DFT results

HSE06 hybrid DFT predicts that ErNaSe2 (No. 166) (remark: 4f levels left out) has a computed band gap of 2.64 eV.

r2SCAN+rVV10 gives osmium(IV) chloride (No. 65) a volume of 23.3 Å³/atom.

r2SCAN meta-GGA predicts that CuSrN (No. 63) has a density of 4.73 g/cm³, an energy above competing phases of 42 meV/atom and a cohesive energy of 4.00 eV/atom.

r2SCAN meta-GGA gives BeCrB (No. 63) a volume of 8.5 Å³/atom.

r2SCAN meta-GGA gives VTaC2 (No. 166) a centre of the filled Ta d states of -5.37 eV.

DFT (PBE) predicts that RhTa3B4 (No. 12) has an energy of formation of -0.70 eV/atom.

r2SCAN meta-GGA gives Fe2Zr3H9 (No. 10) an energy of formation of -0.31 eV/atom.

r2SCAN meta-GGA gives Hf2Rh (I4/mcm) a volume of 19.4 Å³/atom.